Computed values

When Si-Si bond cleavage in Si(OH)3-SiH3 (a cluster model of silicon) by HF in aqueous solution (4 further explicit waters, etchant at 1 mol/L, associative path) is calculated with LC-ωPBE-D3(BJ)/SMD//B3LYP-D4 (remark: this method missed its lab check; the change with temperature is unreliable), the log10 of the Eyring rate constant per bond (s⁻¹) at 80 °C and 1 M etchant is -1.4.

When the gas-phase reaction TiCl3(NEtMe) → TiCl3 + NEtMe is calculated with ωB97M-V//PBE0-D3(BJ) (remark: not checked against measurements; unsure, as CCSD(T) disagrees), the bond dissociation enthalpy, ΔH_298 is 281.1 kJ mol⁻¹, the ΔG (298 K, 1 bar) is 226 kJ mol⁻¹, the ΔG (500 K, 1 bar) is 188 kJ mol⁻¹ and the ΔG (700 K, 1 bar) is 152 kJ mol⁻¹.

We ran r²SCAN+rVV10//rev-vdW-DF2 on N(CH3)2_ad → CH3NCH2_ad + H_ad on TiSi2(021) (C49 phase, Si termination, axes b > c > a) (remark: not checked against measurements) and found that its energy of reaction with all species adsorbed separately is 0.28 eV.

We ran optB88-vdW//rev-vdW-DF2 on the reaction 5 Al(N(CH3)2)3(g) + TiCpCl3(g) → TiAl2(s) + 3 AlCl(g) + 15 CH3NCH2(g) + 5/2 C2H2(g) + 15/2 H2(g) (remark: this method missed its lab check, putting depositions too far uphill) and found that its ΔE_elec of reaction is 32.04 eV, its thermodynamic driving force as ΔG of reaction at 200 °C, each gas at 1 bar is 12.96 eV, its thermodynamic driving force as ΔG of reaction at 300 °C, each gas at 1 bar is 9.61 eV and its thermodynamic driving force as ΔG of reaction at 400 °C, each gas at 1 bar is 6.25 eV.

When the reaction O-H* + MoO2Cl2 → O-MoO2Cl* + HCl (first ligand exchange) on OH-covered a-HfO2 with 6.7 OH nm⁻² (1.19 nm² cell) is calculated with ωB97M-V//r²SCAN+rVV10 (remark: not checked against measurements; one patch of a glass that a learned potential made; other bonds change too), the ΔE_rxn from the separated reactants to the separated products is -0.54 eV, the energy of the adsorbed products relative to the separated reactants, before desorption is -1.07 eV and the product desorption energy is 0.52 eV.

We ran HSE06-D3(BJ)//r²SCAN+rVV10 on the reaction Ti(NMe2)4 → Ti(NMe2)3* + NMe2* (dissociative adsorption) on bare Si(100)-p(2×2), buckled-dimer reconstruction (1.18 nm² cell) (remark: r2SCAN+rVV10 missed its lab check on barriers; a lower path may exist; crowded by its periodic images) and found that its surface reaction barrier from the adsorbed reactant, E_act is 0.14 eV, its ETS relative to separated reactants is -3.42 eV and its backward reaction barrier is 0.65 eV.

We ran scalar-relativistic CCSD(T) on an isolated system of one neutral nitrogen atom and one neutral copper atom (lowest electronic state found, relative to the separate atoms) (remark: not checked against measurements) and found that its E_int at R = 0.9 Å is 40.77 eV, its E_int at R = 1 Å is 24.24 eV, its E_int at R = 1.1 Å is 13.67 eV, its E_int at R = 1.2 Å is 7.099 eV, its E_int at R = 1.3 Å is 3.082 eV and its E_int at R = 1.4 Å is 0.723 eV.

We ran optB88-vdW//rev-vdW-DF2 on SiCl2CH2CHCH2* → CH2CHCH2* + SiCl2* on Si-terminated CoSi2(111) (remark: not checked against measurements) and found that its energy of reaction with all species adsorbed separately is 0.23 eV.

We ran HSE06 on r²SCAN geometries on a Zn atom (bonded to 4 O; to 5 O without the defect; 2.48 Å from the defect) at an O vacancy (charge +2; the missing O was bonded to 1 In and 3 Zn; nearest metals In at 1.6 Å, Zn at 2.5 Å, Zn at 2.5 Å, Zn at 2.7 Å and Ga at 3.0 Å) in amorphous In-Ga-Zn oxide (In:Ga:Zn = 1:1:4) (remark: such values missed their lab check; a learned potential made the glass) and found that its zinc-67 quadrupolar coupling C_Q is 40.4 MHz.

We ran HSE06 ΔSCF on r²SCAN+rVV10 geometries on an N atom (in C7H20HfN3; bonded to 2 C and Hf; one of 2 alike) of the adsorbed product of the step O-Hf(NEtMe)3* + MeNH2 → O-Hf(NHMe)(NEtMe)2* + HNEtMe (earlier: Hf(NEtMe)4 binds at O-H and loses NEtMe as HNEtMe) on α-cristobalite SiO2(101) with 4.9 single silanols per nm² (coverage 0.61 per nm²) (remark: its lab check passed, but had no case like this; the product may have lower forms) and found that its N 1s binding energy (referenced to the vacuum level of the adsorbate-free surface, calibrated to one measured line) is 402.84 eV.

When HfCl4 adsorbed on fluorinated MgO(111), with 13.1 bridging F per nm² (coverage 1.09 per nm², intact) is calculated with ωB97M-V//r²SCAN+rVV10 (remark: not checked against measurements), the E_ads (negative for stable adsorption) is -0.40 eV.

We ran rev-vdW-DF2 on H adsorbed on the Rh(111) surface with 2.5 preadsorbed EtCp ligands per nm² (1.57 nm² cell) (remark: this method missed its lab check on clean surfaces; the clean surface's cell may differ in width) and found that its adsorption energy relative to that on the clean surface (positive = destabilized) is 0.11 eV.

We ran ωB97X-D3(BJ) on gaseous GeCl2(NEt2)⁺ (singlet, cation of: dichloro(diethylamido)germanium) (remark: the ion is at best metastable) and found that its Ge–Cl distance (center to ligand) is 2.056 Å, its distance between Ge and N is 1.726 Å, its Cl–Ge–Cl angle is 118 deg and its angle between the Ge–Cl and Ge–N bonds is 121 deg.

We ran ωB97M-V//ωB97X-D3(BJ) on WClBr⁺ → Br⁺ + WCl in the gas phase (remark: not checked against measurements) and found that its 0 K dissociation energy is 7.57 eV.

When gaseous ZnMe(SiH3) (name: methyl(silyl)zinc) is calculated with binary-encounter-Bethe (BEB) theory on Hartree-Fock orbitals with an ωB97M-V threshold (remark: not checked against measurements), the total ionisation cross section σ_ion for 70 eV electrons is 10.5 Å², the total ionisation cross section σ_ion for 100 eV electrons is 10.0 Å², the total ionisation cross section σ_ion for 200 eV electrons is 7.90 Å², the total ionisation cross section σ_ion for 500 eV electrons is 4.79 Å² and the total ionisation cross section σ_ion for 1000 eV electrons is 2.98 Å².

When Ru on Ni's site in NiSi (Pnma) is calculated with DFT (r2SCAN) (remark: not checked against measurements), the E_sol(Ru), μ_Ru = E_bulk(Ru), μ_Ni = E_bulk(Ni) is -0.18 eV.